the reaction HI* → H* + I* on Ru(0001) precovered with 1.9 (EtCp) per nm² (in-plane cell area 1.59 nm²) was studied in rev-vdW-DF2 (remark: this method missed its lab check on clean surfaces' barriers), where its forward barrier E_a,fwd, referenced to the adsorbed reactant equals 0.14 eV and its E_TS − E(separately adsorbed products) equals 2.50 eV. Within optB88-vdW//rev-vdW-DF2, the reaction Ir(cod)(Cp)* → Ir(cyclo[CCHCHCHCH])(cod)* + H* on Ir(111) precovered with 7.4 O per nm² (1.61 nm² cell, cod: 1,5-cyclooctadiene) (remark: the same calculation in rev-vdW-DF2 missed its lab check on clean surfaces' barriers; the barrier may be too high, as the path starts above the reactants' lowest state) is found to have a forward barrier E_a,fwd, referenced to the adsorbed reactant of 0.94 eV and a ΔΔE_TS (covered − clean, each vs. gas phase) of 0.54 eV. the reaction Rh(C2H4)2(acac)* → Rh(C2H4)(acac)* + C2H4* on Rh(111) precovered with 11.4 Al per nm² (1.57 nm² cell, acac: acetylacetonate) was studied in rev-vdW-DF2 (remark: this method missed its lab check on clean surfaces' barriers; the surface itself rearranges; it may split as it lands; the layer has a lower arrangement that the search missed; the barrier may be far too high, as the path may not begin at the reactant's lowest pose; the search may have missed a lower arrangement of the layer), where its forward barrier E_a,fwd, referenced to the adsorbed reactant equals 1.23 eV. the elementary step CH3OH* → CH3* + OH* over Mo(321) at a PhEt precoverage of 1.2 per nm² (1.67 nm² cell, PhEt: ethylbenzene) was studied in optB88-vdW//rev-vdW-DF2 (remark: the same calculation in rev-vdW-DF2 missed its lab check on clean surfaces' barriers), where its forward barrier E_a,fwd, referenced to the adsorbed reactant equals 0.77 eV and its E_TS − E(separately adsorbed products) equals 3.15 eV. the reaction Ru(acac)3* → Ru(CH3C(O)CC(CH3)O)(acac)2* + H* on Al-terminated RuAl(100) precovered with 14.9 Al per nm² (1.61 nm² cell, acac: acetylacetonate) was studied in RPBE//rev-vdW-DF2 (remark: the barrier may be far too high, as the path may not begin at the reactant's lowest pose; the layer is metastable; the barrier may be too low, as DFT didn't follow the whole path), where its forward barrier E_a,fwd, referenced to the adsorbed reactant equals 1.52 eV and its energy of the activated complex relative to the reactant in the gas phase equals 0.73 eV.